Computed values

formula	method	remark	result
amorphous 62.9SiO₂-25.8B₂O₃-11.3ZrO₂ (mol%)	r²SCAN+rVV10	a learned potential made the glass	harmonic heat capacity at 500 K 0.957 J/(g K); harmonic heat capacity at 600 K 1.03 J/(g K)
amorphous Si90H10 at 2.199 g/cm³	r²SCAN+rVV10	a learned potential made the glass	harmonic heat capacity at 100 K 0.306 J/(g K); harmonic heat capacity at 150 K 0.475 J/(g K); harmonic heat capacity at 200 K 0.603 J/(g K); harmonic heat capacity at 250 K 0.693 J/(g K); harmonic heat capacity at room temperature 0.755 J/(g K); harmonic heat capacity at 400 K 0.830 J/(g K)
an amorphous solid of 20.0% Li2O, 80.0% GeO2 by moles	r²SCAN+rVV10	a learned potential made the glass	harmonic heat capacity at 500 K 0.720 J/(g K); harmonic heat capacity at 600 K 0.750 J/(g K)
amorphous 59.2TiO₂-23.2Bi₂O₃-17.6Nb₂O₅ (mol%)	r²SCAN+rVV10	a learned potential made the glass	harmonic heat capacity at 500 K 0.459 J/(g K); harmonic heat capacity at 600 K 0.474 J/(g K)
amorphous Ge35As33Se32	r²SCAN+rVV10	a learned potential made the glass	harmonic heat capacity at 100 K 0.222 J/(g K); harmonic heat capacity at 150 K 0.270 J/(g K); harmonic heat capacity at 200 K 0.293 J/(g K); harmonic heat capacity at 250 K 0.306 J/(g K); harmonic heat capacity at room temperature 0.313 J/(g K); harmonic heat capacity at 400 K 0.320 J/(g K)
amorphous Hf54Si24Al11Ti11 oxide	r²SCAN+rVV10	a learned potential made the glass	harmonic heat capacity at 500 K 0.442 J/(g K); harmonic heat capacity at 600 K 0.462 J/(g K)
amorphous C₈₇Si₁₃ (2.571 g/cm3)	r²SCAN+rVV10	a learned potential made the glass	harmonic heat capacity at 100 K 0.131 J/(g K); harmonic heat capacity at 150 K 0.282 J/(g K); harmonic heat capacity at 200 K 0.443 J/(g K); harmonic heat capacity at 250 K 0.599 J/(g K); harmonic heat capacity at room temperature 0.742 J/(g K); harmonic heat capacity at 400 K 0.982 J/(g K)
amorphous Ge₁₆Se₈₄	r²SCAN+rVV10	a learned potential made the glass	harmonic heat capacity at 100 K 0.222 J/(g K); harmonic heat capacity at 150 K 0.264 J/(g K); harmonic heat capacity at 200 K 0.285 J/(g K); harmonic heat capacity at 250 K 0.296 J/(g K); harmonic heat capacity at room temperature 0.303 J/(g K); harmonic heat capacity at 400 K 0.310 J/(g K)
amorphous Si72H23N5 at 2.150 g/cm³	r²SCAN+rVV10	a learned potential made the glass	harmonic heat capacity at 100 K 0.303 J/(g K); harmonic heat capacity at 150 K 0.476 J/(g K); harmonic heat capacity at 200 K 0.617 J/(g K); harmonic heat capacity at 250 K 0.724 J/(g K); harmonic heat capacity at room temperature 0.802 J/(g K); harmonic heat capacity at 400 K 0.905 J/(g K)
amorphous 60.8SnO₂-17Ga₂O₃-22.2MgO (mol%)	r²SCAN+rVV10	a learned potential made the glass	harmonic heat capacity at 500 K 0.521 J/(g K); harmonic heat capacity at 600 K 0.539 J/(g K)
amorphous 61TiO₂-39PbO (mol%)	r²SCAN+rVV10	a learned potential made the glass	harmonic heat capacity at 100 K 0.174 J/(g K); harmonic heat capacity at 150 K 0.247 J/(g K); harmonic heat capacity at 200 K 0.302 J/(g K); harmonic heat capacity at 250 K 0.343 J/(g K); harmonic heat capacity at room temperature 0.373 J/(g K); harmonic heat capacity at 400 K 0.411 J/(g K)
amorphous 76.5ZnO-14.8In₂O₃-8.6Ga₂O₃ (mol%)	r²SCAN+rVV10	a learned potential made the glass	harmonic heat capacity at 500 K 0.515 J/(g K); harmonic heat capacity at 600 K 0.528 J/(g K)
amorphous As₂₉In₁₇Se₅₄	r²SCAN+rVV10	a learned potential made the glass	harmonic heat capacity at 100 K 0.213 J/(g K); harmonic heat capacity at 150 K 0.252 J/(g K); harmonic heat capacity at 200 K 0.270 J/(g K); harmonic heat capacity at 250 K 0.279 J/(g K); harmonic heat capacity at room temperature 0.284 J/(g K); harmonic heat capacity at 400 K 0.290 J/(g K)
amorphous 51SiO₂-49CaO (mol%)	r²SCAN+rVV10	a learned potential made the glass	harmonic heat capacity at 500 K 0.903 J/(g K); harmonic heat capacity at 600 K 0.947 J/(g K)
amorphous Si₀.₇₂Y₀.₂₈O₁.₂₈₄N₀.₃₈₄	r²SCAN+rVV10	a learned potential made the glass	harmonic heat capacity at 500 K 0.760 J/(g K); harmonic heat capacity at 600 K 0.805 J/(g K)
amorphous 74ZnO-26SiO₂ (mol%)	r²SCAN+rVV10	a learned potential made the glass	harmonic heat capacity at 500 K 0.647 J/(g K); harmonic heat capacity at 600 K 0.672 J/(g K)
amorphous 47.1Ta₂O₅-52.9HfO₂ (mol%)	r²SCAN+rVV10	a learned potential made the glass	harmonic heat capacity at 500 K 0.336 J/(g K); harmonic heat capacity at 600 K 0.348 J/(g K)
amorphous Hf₀.₆₅Sc₀.₃₅O₀.₇₃N₀.₇₃	r²SCAN+rVV10	a learned potential made the glass	harmonic heat capacity at 100 K 0.124 J/(g K); harmonic heat capacity at 150 K 0.187 J/(g K); harmonic heat capacity at 200 K 0.237 J/(g K); harmonic heat capacity at 250 K 0.274 J/(g K); harmonic heat capacity at room temperature 0.302 J/(g K); harmonic heat capacity at 400 K 0.337 J/(g K)
amorphous 50HfO₂-50MgO (mol%)	r²SCAN+rVV10	a learned potential made the glass	harmonic heat capacity at 500 K 0.443 J/(g K); harmonic heat capacity at 600 K 0.458 J/(g K)
amorphous 57.8SiO₂-10.8B₂O₃-21.7ZnO-9.6K₂O (mol%)	r²SCAN+rVV10	a learned potential made the glass; the cells have voids	harmonic heat capacity at 100 K 0.309 J/(g K); harmonic heat capacity at 150 K 0.434 J/(g K); harmonic heat capacity at 200 K 0.535 J/(g K); harmonic heat capacity at 250 K 0.619 J/(g K); harmonic heat capacity at room temperature 0.689 J/(g K); harmonic heat capacity at 400 K 0.797 J/(g K)
amorphous Ge₂₈Sb₅Se₄₃Te₂₄	r²SCAN+rVV10	a learned potential made the glass	harmonic heat capacity at 500 K 0.269 J/(g K); harmonic heat capacity at 600 K 0.271 J/(g K)
amorphous Si58Al33Ti9 oxide	r²SCAN+rVV10	a learned potential made the glass	harmonic heat capacity at 100 K 0.260 J/(g K); harmonic heat capacity at 150 K 0.415 J/(g K); harmonic heat capacity at 200 K 0.546 J/(g K); harmonic heat capacity at 250 K 0.655 J/(g K); harmonic heat capacity at room temperature 0.744 J/(g K); harmonic heat capacity at 400 K 0.877 J/(g K)
amorphous 51.5Al₂O₃-48.5MgO (mol%)	r²SCAN+rVV10	a learned potential made the glass	harmonic heat capacity at 100 K 0.243 J/(g K); harmonic heat capacity at 150 K 0.428 J/(g K); harmonic heat capacity at 200 K 0.588 J/(g K); harmonic heat capacity at 250 K 0.718 J/(g K); harmonic heat capacity at room temperature 0.818 J/(g K); harmonic heat capacity at 400 K 0.955 J/(g K)
amorphous Sb₃₈Se₅₇S₅	r²SCAN+rVV10	a learned potential made the glass	harmonic heat capacity at 500 K 0.265 J/(g K); harmonic heat capacity at 600 K 0.266 J/(g K)
amorphous Hf₀.₇₇Si₀.₂₃O₁.₂₄N₀.₅₀₇	r²SCAN+rVV10	a learned potential made the glass	harmonic heat capacity at 100 K 0.119 J/(g K); harmonic heat capacity at 150 K 0.176 J/(g K); harmonic heat capacity at 200 K 0.222 J/(g K); harmonic heat capacity at 250 K 0.258 J/(g K); harmonic heat capacity at room temperature 0.286 J/(g K); harmonic heat capacity at 400 K 0.324 J/(g K)
amorphous As₅₀Se₅₀	r²SCAN+rVV10	a learned potential made the glass	harmonic heat capacity at 500 K 0.318 J/(g K); harmonic heat capacity at 600 K 0.320 J/(g K)
amorphous Fe52P22Co18B8	DFT-r2SCAN	a learned potential made the glass	harmonic heat capacity at 100 K 0.247 J/(g K); harmonic heat capacity at 150 K 0.347 J/(g K); harmonic heat capacity at 200 K 0.405 J/(g K); harmonic heat capacity at 250 K 0.440 J/(g K); harmonic heat capacity at room temperature 0.463 J/(g K); harmonic heat capacity at 400 K 0.488 J/(g K)
Co₆₆B₃₄ glass	DFT-r2SCAN	a learned potential made the glass	harmonic heat capacity at 500 K 0.539 J/(g K); harmonic heat capacity at 600 K 0.552 J/(g K)
Ni₅₀W₃₃B₁₇ glass	DFT-r2SCAN	a learned potential made the glass	harmonic heat capacity at 100 K 0.140 J/(g K); harmonic heat capacity at 150 K 0.185 J/(g K); harmonic heat capacity at 200 K 0.211 J/(g K); harmonic heat capacity at 250 K 0.228 J/(g K); harmonic heat capacity at room temperature 0.238 J/(g K); harmonic heat capacity at 400 K 0.251 J/(g K)
amorphous 80.2Ta₂O₅-19.8HfO₂ (mol%)	r²SCAN+rVV10	a learned potential made the glass	harmonic heat capacity at 500 K 0.344 J/(g K); harmonic heat capacity at 600 K 0.356 J/(g K)
amorphous Co69B16Fe15	DFT-r2SCAN	a learned potential made the glass	harmonic heat capacity at 500 K 0.467 J/(g K); harmonic heat capacity at 600 K 0.474 J/(g K)
amorphous Al42Mg24Hf22Y12 oxide	r²SCAN+rVV10	a learned potential made the glass	harmonic heat capacity at 500 K 0.594 J/(g K); harmonic heat capacity at 600 K 0.618 J/(g K)